Rh [Fm-3m], coherent twin boundary on (111); r2SCAN meta-GGA (remark: rough); excess volume per unit fault area, ΔV/A: 0.00 Å
Ag [Fm$\bar{3}$m], coherent (111) twin boundary, ε$_{⊥}$ = −3% (tension positive), energies as enthalpies at the resulting constant normal stress; r2SCAN meta-GGA (remark: rough); excess volume per unit fault area, ΔV/A: 0.01 Å
InSb [F-43m], extrinsic stacking fault on (111); r2SCAN meta-GGA; excess volume per unit fault area, ΔV/A: 0.019 Å; fault-induced potential step ΔV (electron potential energy), crossing towards the cation face: 0.000 eV
(111) intrinsic stacking fault in a random fcc Cu$_{0.667}$Zn$_{0.333}$ alloy, before any segregation; r2SCAN meta-GGA (remark: rough); fault-normal dilatation: -0.02 Å
ZnO [P63mc], inversion domain boundary of the type IDB* on (10-10), with 2×10²⁰ free electrons per cm³; r2SCAN meta-GGA; excess volume per unit fault area, ΔV/A: 0.062 Å
Pt [Fm$\bar{3}$m], coherent (111) twin boundary, ε$_{∥}$ = +2% (biaxial, in-plane, tension positive); r2SCAN meta-GGA (remark: rough); excess volume per unit fault area, ΔV/A: 0.03 Å
the I2 stacking fault on (0001) in a random wurtzite Zn0.917Cd0.083O alloy, without segregation; r2SCAN meta-GGA; fault-normal dilatation: 0.025 Å
(111) intrinsic stacking fault in a random fcc Cu$_{0.917}$In$_{0.083}$ alloy, before any segregation; r2SCAN meta-GGA (remark: rough); fault-normal dilatation: 0.01 Å
BN [F$\bar{4}$3m], (110) APB, with an in-plane translation away from the ideal structure; r2SCAN meta-GGA; excess volume per unit fault area, ΔV/A: 0.069 Å
the midpoint of the slip by 1/6[11-2] on (111) in a random fcc Au0.75Pt0.25 alloy, without segregation; r2SCAN meta-GGA (remark: rough); fault-normal dilatation: 0.10 Å
the intrinsic stacking fault on (111) in a random fcc Cu0.917Mg0.083 alloy, without segregation; r2SCAN meta-GGA (remark: rough); fault-normal dilatation: 0.00 Å
SiC [F$\bar{4}$3m], (112) APB, translation state displaced in-plane from the ideal structure, arithmetic mean of two crystallographically distinct boundaries; r2SCAN meta-GGA; excess volume per unit fault area, ΔV/A: 0.108 Å